DFT results

RPBE//rev-vdW-DF2 predicts that the elementary step TiI₄* → TiI₃* + I* on the Si-terminated (210) surface of TiSi (cell with b < c < a) (remark: this method puts whole depositions too far uphill) has a reaction energy (each species adsorbed separately) of -0.34 eV.